Computed values

formula & space group & theory & remark & magnetic moment [μB per atom] \\
\hline
SmMgSn & I4/mmm, #139 & r2SCAN meta-GGA & 4f moments left out & 0.00 \\